Calculated properties

Task: estimate the r2SCAN+rVV10 result for wurtzite-type ZnO with cadmium substituted on 8.33% of the cation sites ((0001) film, equibiaxial strain -3%, one SQS realization, cell contents Zn₄₄Cd₄O₄₈).
Answer: cell volume normalised by the number of cation sites 23.33 Å³, lattice constant ratio (c/a) 1.709, mean dimensionless internal parameter, u 0.3642 and half the trace of the in-plane stress tensor (tensile positive) -6.3 GPa

Q: What does r2SCAN+rVV10 give for polar o-ZrO₂ co-doped with cation-site Y (3.12%) and anion-site Cl (1.56%) (no applied stress, one SQS realization with cell contents Zr₃₁YO₆₃Cl)?
A: The cell volume normalised by the number of cation sites is 34.35 Å³ and the mean anion polar displacement (fluorite reference) is 0.296 Å.

Task: estimate the r2SCAN+rVV10 result for polar orthorhombic (Pca21) HfO₂ with La on 12.5% of the cation sites and compensating vacancies on 3.12% of the O sites ((001) film with εxx = εyy = 0% in the film plane, one Hf₂₈La₄O₆₂ SQS supercell, homogeneous reversal via space group Pbcm, O atoms traversing the cation planes) (remark: includes an atom's hop to another site).
Answer: VTS per cation 34.30 Å³ and theoretical electronic band gap (at the transition state) 3.52 eV

Task: estimate the r2SCAN+rVV10 result for antipolar orthorhombic (Pbca) HfO₂ co-doped with 6.25 cat.% Mg and 6.25 cat.% W (no applied stress, one SQS realization with cell contents Hf₂₈Mg₂W₂O₆₄).
Answer: cell volume normalised by the number of cation sites 32.54 Å³

Task: estimate the r2SCAN+rVV10 result for vacancy-compensated Ca-doped ZrO₂ in the antipolar Pbca structure, 6.25% Ca on cation sites, 3.12% V_O on O sites (in-plane cell vectors of the polar phase's (001) plane scaled by -2% biaxial strain, own orientation of lowest energy, one special quasi-random Zr₃₀Ca₂O₆₂ cell).
Answer: cell volume normalised by the number of cation sites 33.80 Å³ and half the trace of the in-plane stress tensor (tensile positive) -1.7 GPa

Q: What does r2SCAN+rVV10 give for antipolar orthorhombic (Pbca) ZrO₂ co-doped with 6.25 cat.% La and 3.12 cat.% W (no applied stress, one SQS realization with cell contents Zr₂₉La₂WO₆₄)?
A: The cell volume normalised by the number of cation sites is 34.27 Å³.

Q: What does r2SCAN+rVV10 give for antipolar orthorhombic (Pbca) ZrO2 with In on 6.25% of the cation sites and compensating vacancies on 1.56% of the O sites (clamped to the polar phase's (111) plane at -2% biaxial strain, in its own lowest orientation, one quasi-random Zr30In2O63 cell)?
A: The cell volume normalised by the number of cation sites is 33.13 Å³ and the half the trace of the in-plane stress tensor (tensile positive) is -7.2 GPa.

Q: What does r2SCAN+rVV10 give for antipolar orthorhombic (Pbca) Hf₀.₅Zr₀.₅O₂ co-doped with 9.38 cat.% Sc and 9.38 cat.% V (no applied stress, one SQS realization with cell contents Hf₁₃Zr₁₃Sc₃V₃O₆₄)?
A: The cell volume normalised by the number of cation sites is 32.55 Å³.